First-principles data

With r2SCAN + spin-orbit coupling, we obtain for B2 YAl (crystal structure from r2SCAN) a mean Fermi velocity of 6.64 ×10⁵ m/s.
Calculations on the reaction NH2* → NH* + H* on Al/Rh-terminated RhAl(110) with optB88-vdW//rev-vdW-DF2 (remark: not checked against measurements) yield a reaction energy (each species adsorbed separately) of -0.22 eV.
Calculations on the gas-phase dissociative ionization e⁻ + GeF(OH)3 → GeF(OH)2⁺ + OH + 2 e⁻ with B2GP-PLYP-D3(BJ)//ωB97X-D3(BJ) (remark: not checked against measurements) yield a thermochemical threshold energy at 0 K of 12.82 eV.
With HSE06-D3//r2SCAN+rVV10, we obtain for O2 adsorbed on amorphous Si3N4 with 4.3 NH2 and 4.3 NH per nm² (coverage 0.86 per nm², reacted: split into O (on N) and O (on Si), 1 O-O bond opened) (remark: not checked against measurements; one small patch, and a learned potential made the glass; the surface is metastable, as it has a lower form; other products may be lower) a reactive adsorption energy from the gas (negative if exothermic) of -0.11 eV.
With r²SCAN, we obtain for a nitrogen interstitial defect in rhombohedral Pb2ZrTiO6 (R3m) (remark: the spin is unsure; a lower state may be missing) a unpaired electrons (charge +3) of 0.0, a unpaired electrons (charge 0) of 1, a unpaired electrons (charge -1) of 0.0 and a local moment on the N atom (charge 0, in its PAW sphere) of 0.43 μB.
Calculations on Ruddlesden-Popper Sr3Sn2O7 (stress-free, space group Cmc21, the ideal Ruddlesden-Popper cell's axes a ≤ b) with LDA (remark: this method missed its lab check) yield a lattice constant a of 4.019 Å, a lattice constant b of 4.019 Å, a lattice constant c of 20.409 Å and a volume per formula unit of 164.83 Å³.
Calculations on the transition state in the aqueous cleavage of the Ga-Sb bond of GaCl2(H2O)-SbH2 (a cluster model of GaSb) by OH⁻ (3 further explicit waters, etchant at 1 mol/L, hydrolysis; at this point: Ga-O forms, Ga-Sb breaks and 2 H transfers) with B3LYP-D4/C-PCM yield a Ga-Sb distance (bond to the leaving group) of 2.670 Å, a magnitude of the imaginary frequency of 1226 cm-1, a Ga-O distance (forming bond) of 2.053 Å and an angle between the forming bond and the bond to the leaving group of 84 degrees.
With HSE, we obtain for an O vacancy near the interface of nitrided SiO2 on the polar faces of 4H-SiC (5.4 Å into the amorphous SiO2 from interface 2, the C face, (000-1), of 4H-SiC against nitrided SiO2, at a site bonded to 2 Si) (remark: one site in one model) a net spin moment (charge state +2) of 0.00 μB and a shortest distance across the vacancy, Si-Si (charge state +2) of 4.54 Å.